r²SCAN run on amorphous In-Ga-Zn oxide (In:Ga:Zn = 1:2:1), O atom (bonded to 1 In, 1 Ga and 1 Zn; 3.10 Å from the defect) at an O vacancy holding two H (charge 0; as two H on metals; the missing O was bonded to 2 Ga and 1 Zn; nearest metals Ga at 1.7 Å, Zn at 2.6 Å, Ga at 2.6 Å, Ga at 3.1 Å and Ga at 3.1 Å) (remark: not checked against measurements; a learned potential made the glass; includes a lasting rearrangement of the glass; with the core hole its sign may differ) finished: initial-state O 1s core-level binding energy shift relative to the O average in the defect-free film = -1.09 eV, initial-state oxygen 1s core-electron binding energy minus that of the same atom without the defect = -0.40 eV
PBEsol on r2SCAN geometries run on Y on Ni's site in amorphous Ni50Ta50, mean over sites (remark: not checked against measurements; a learned potential made the glass; some hops differ from the host atom's; only 1 site gave a value; sites were chosen for an easy hop of the host's atom) finished: impurity–vacancy binding energy with a neighboring V_Ni (positive values mean attraction) = 0.05 eV
transition-state theory on ωB97M-V//r2SCAN+rVV10 run on hydroxylated β-Ga2O3(010), with 5.8 terminal OH and 5.8 bridging OH per nm², reaction O-Sn(tBu)(NMe2)2* + H2O → O-Sn(tBu)(NMe2)(OH)* + HNMe2 (co-reactant's ligand exchange; following O-H* + Sn(tBu)(NMe2)3 → O-Sn(tBu)(NMe2)2* + HNMe2; the grafted Sn is bonded to one O and one OH of the surface), 1.37 nm² cell (remark: r2SCAN+rVV10 missed its lab check on barriers; a higher saddle may lie on the way; a lower path may exist; the barrier may be largely the molecule's release from another site) finished: lg(r/s⁻¹) per free surface site, gas → TS, 1 Torr, 100 °C = -2.5, lg(r/s⁻¹) per free surface site, gas → TS, 1 Torr, 200 °C = -1.5, lg(r/s⁻¹) per free surface site, gas → TS, 1 Torr, 300 °C = -0.8, lg(r/s⁻¹) per free surface site, gas → TS, 1 Torr, 400 °C = -0.3, log k (base 10, s⁻¹) referenced to the adsorbed state, T = 100 °C = -0.8, log k (base 10, s⁻¹) referenced to the adsorbed state, T = 200 °C = 2.2
transition-state theory with Eckart tunneling on PBE0-D3(BJ)//ωB97X-D3(BJ) run on protonolysis reaction Pt(CH₃)I(CO)₂(g) + HI(g) → PtI₂(CO)₂(g) + CH₄(g) (remark: the same calculation in ωB97M-V missed its lab check on rates) finished: log10 of the high-pressure-limit rate constant (cm³ molecule⁻¹ s⁻¹) at 100 °C = -24.0, log10 of the high-pressure-limit rate constant (cm³ molecule⁻¹ s⁻¹) at 200 °C = -21.8, log10 of the high-pressure-limit rate constant (cm³ molecule⁻¹ s⁻¹) at 300 °C = -20.4, log10 of the high-pressure-limit rate constant (cm³ molecule⁻¹ s⁻¹) at 400 °C = -19.4
HSE06 run on zincblende silicon carbide, carbon-on-silicon antisite defect neighboring a silicon monovacancy, 3C polytype, charge -1, spin 3/2, about Cs symmetry, nucleus: Si with 4 C at 1.87 to 1.91 Å, 1.89 Å from the atom with the most spin, mean of 2 alike (remark: the isotropic part lacks core polarization) finished: weakest principal silicon-29 hyperfine coupling = 11.0 MHz, ²⁹Si principal hyperfine coupling constant (intermediate in magnitude) = 11.3 MHz, silicon-29 hyperfine interaction along the principal axis of strongest coupling = 12.0 MHz
HSE06 run on baddeleyite-type hafnium oxide, calcium substituting for hafnium neighboring the fluorine interstitial, net spin 0 μB at charge -1 and 1 μB at charge -2 (remark: the same atoms are lower as another defect; a lower electronic state was found; it has rearranged away from the named sites; one charge is never the lowest (negative U); the host also self-traps holes; from an extrapolated curve; such barriers missed their lab check, and real ones can be far lower) finished: Marcus barrier for hole capture in charge state -2 = 0.05 eV
LAK on r2SCAN+rVV10 geometries run on 2H-phase MoSe₂ (P63/mmc) with 4.17% Ti-for-Mo substitution (dopant concentration 6.7×10²⁰ cm⁻³), bulk layered crystal, periodic array of neutral dopants, at the undoped r2SCAN+rVV10 lattice, no spin-orbit coupling (remark: the same calculation in HSE06 missed its lab check) finished: optical effective mass along c of the undoped host in the rigid-band approximation at the same hole concentration = 1.30 m_0, rigid-band basal-plane (⊥ c) hole optical mass of the dopant-free host at the same carrier concentration = 0.884 m_0
r2SCAN+rVV10 run on 5-atom Co nanocluster on the (101) face of α-cristobalite SiO₂ carrying 2.4 Me3SiO groups/nm² and 2.4 OH groups/nm² (remark: this method missed its lab check; reactions weren't searched for, so a lower one may exist) finished: relative energy of the surface-bond-cleaving geometry versus the lowest-lying intact geometry = -1.91 eV
HSE06 on r2SCAN geometries run on amorphous In-Ga-Zn-O (In:Ga:Zn = 3:1:1), In atom (bonded to 6 O; 3.95 Å from the defect) at an O vacancy holding one H (charge +1; as H on metal; the missing O was bonded to 3 In and 1 Zn; nearest metals In at 2.1 Å, In at 2.2 Å, Zn at 2.2 Å, In at 2.4 Å and Ga at 2.9 Å) (remark: such values missed their lab check, which had only other elements; a learned potential made the glass) finished: QCC C_Q for In-115 = 126 MHz
optB88-vdW//rev-vdW-DF2 run on Ni(iPr-amd)2 adsorbed on Al/Ni-terminated NiAl(110) precovered with 4.9 C2H5 per nm², 1.64 nm² cell, iPr-amd: N,N'-diisopropylacetamidinate (remark: the same calculation in rev-vdW-DF2 missed its lab check on clean surfaces) finished: binding energy to the surface (negative if bound) = -1.34 eV
HSE06 on r2SCAN geometries run on amorphous oxide of In and Zn in the atomic ratio 1:5, Zn atom (neighbours O at 1.91, 1.94 and 2.03 Å; H at 1.65 Å; nearest metal Zn at 2.86 Å; 1.65 Å from the defect) at interstitial H (charge -1; as H on metal; nearest metals Zn at 1.7 Å, Zn at 1.7 Å, Zn at 2.1 Å, Zn at 2.6 Å and In at 3.1 Å) (remark: such values missed their lab check; a learned potential made the glass; usually not the lowest form at this charge) finished: nuclear quadrupole coupling constant C_Q of ⁶⁷Zn = -19.0 MHz, electric field gradient asymmetry parameter = 0.60
rev-vdW-DF2 run on atomic O adsorbed on Al-terminated γ-TiAl(110) precovered with 17.5 Al per nm², 1.37 nm² cell finished: minimum bond length from adsorbed-species oxygen to surface aluminum = 1.75 Å
ωB97M-V//r2SCAN+rVV10 run on HBr on bare Ge(111)-(2×2) featuring adatoms and rest atoms, coverage 0.60 per nm², intact (remark: the same calculation in r2SCAN+rVV10 missed its lab check; at best metastable, as a reacted form is lower in r2SCAN+rVV10) finished: ΔE_ads (negative means binding) = -0.26 eV
PBEsol (partly with r2SCAN force constants) + T-matrix run on cubic gallium arsenide, oxygen substituting for arsenic, charge -1, O relaxed off the site (remark: not checked against measurements; the defect's scattering is probably a little low; a charged defect's resonance can depend on the cell's size; from a small supercell, whose images affect the defect strongly; rough, as an atom is too loosely held to be harmonic) finished: ν_res, lowest resonant scattering frequency of phonons, sharp or broad, from phase shifts = 0.60 THz
harmonic transition-state theory on rev-vdW-DF2 run on the reaction SiF3* → SiF2* + F* on Ir(100) (remark: this method missed its lab check on barriers) finished: log10(kf/s⁻¹) at 200 °C = -0.3, log10(kf/s⁻¹) at 300 °C = 2.0, log10(kf/s⁻¹) at 400 °C = 3.6, lg(k_rev/s⁻¹) at 300 °C, site-normalised, unit coverages = 8.5
ωB97M-V//ωB97X-D3(BJ) run on gaseous Cu(nacnac)(OH2), name: aqua(N,N'-dimethyl-2,4-pentanediiminato)copper (remark: not checked against measurements) finished: IE_v = 6.27 eV
LC-ωPBE-D3(BJ)/SMD//B3LYP-D4 run on cleavage of the Zr-O bond in ZrF₃-OSi(OH)₃ (a model cluster for Zr silicate) by aqueous HF, 3 further explicit waters, etchant at 1 mol/L, a path on which the metal first binds the new group (remark: this method missed its lab check; the metal has fewer neighbors than in many solids, so may react far more easily than its film; the metal may hold too few waters; ωB97M-V's barriers on metals are below measured ones; forms with a further bridge, which can be much lower, were left out) finished: ΔG‡ at 25 °C (maximum rise in G from the reactants or any prior minimum) = 33.7 kJ mol⁻¹, log10 of the per-bond transition state theory rate in s⁻¹ at 25 °C in 1 M etchant = 6.9
ωB97M-V/SMD//B3LYP-D4 run on Si–O bond cleavage in Si(OSiH₃)(OH)₂-OSiH₃ (a cluster model of SiO₂) by HF₂⁻ in aqueous solution, 6 further explicit waters, etchant at 1 mol/L, associative path (remark: this method missed its lab check) finished: ΔG‡ at 25 °C (maximum rise in G from the reactants or any prior minimum) = 43.6 kJ mol⁻¹, log10 of the per-bond transition state theory rate in s⁻¹ at 25 °C in 1 M etchant = 5.2, log10 of the bimolecular Eyring rate constant per bond (L mol⁻¹ s⁻¹, 25 °C, dilute limit) = 5.2
r²SCAN run on Pd₂Al₃ in P3̄m1, no. 164, isolated [0001] nanowire with a diameter of 1.25 nm, made, 40 atoms per repeat, as Al24Pd16 finished: g(EF), electronic density of states per atom at the Fermi level = 0.342 states/(eV atom)
HSE06 run on O vacancy with 2 neighboring O replaced by 2 N, near the a-SiO₂/a-InGaZnO₄ interface, 0.3 Å into the amorphous SiO2 from interface 1 (remark: one site in one model) finished: total spin moment in charge state -1 = 1 Bohr magnetons, Hirshfeld spin moment of the Si atom carrying the most spin, charge state -1 = 0.26 Bohr magnetons
r2SCAN+rVV10 run on a bilayer of SnSSe (S-Sn-Se from the bottom) on SnSe2 in AbC BcA stacking, sites lettered from the bottom, anions in capitals, strained to a common lattice (remark: not checked against measurements) finished: energy difference ΔE from the AbC AbC configuration = 16.48 meV per unit cell, interlayer distance between facing atomic planes = 3.166 Å, ΔV (top vacuum − bottom vacuum) = 268.9 mV, interlayer shear phonon frequency with the layers treated as rigid = 13.6 cm⁻¹, LB mode frequency (rigid-layer approximation) = 26.8 cm⁻¹, net electron gain of the top layer from the bottom layer = 1.00 ×10¹² cm⁻²
rev-vdW-DF2 run on amorphous InGaZnO4 with 6.9 OH per nm², band of the bend of OH bonded to Ga (the higher in wavenumber of 2 such; one mode per cell) at the reacting site before the step O-H* + MoO2Cl2 → O-MoO2Cl* + HCl, 1.2 nm² cell (remark: such values missed their lab check in r2SCAN+rVV10; one small patch, and a learned potential made the glass) finished: harm. freq. = 872 cm⁻¹
LAK on r2SCAN geometries run on amorphous In-Ga-Zn oxide (In:Ga:Zn = 5:1:3), Zn atom (bonded to 5 O; to 4 O without the defect; 2.56 Å from the defect) at interstitial H (charge +1; as a hydroxyl; nearest metals Zn at 2.6 Å, In at 2.6 Å, In at 2.7 Å, In at 2.7 Å and In at 2.8 Å) (remark: such values missed their lab check; a learned potential made the glass) finished: nuclear quadrupole coupling constant C_Q of ⁶⁷Zn = 29.9 MHz
DD-PBE0 on HSE06 geometries run on wurtzite gallium nitride, lithium substituting for gallium neighboring silicon substituting for gallium, charge +1, spin 1, about C1 symmetry, nucleus: Ga with 4 N at 1.93 to 1.95 Å, 1.95 Å from the atom with the most spin finished: e²qQ/h for ⁶⁹Ga = 12.9 MHz, Voronoi spin population of the atom = -0.004 electrons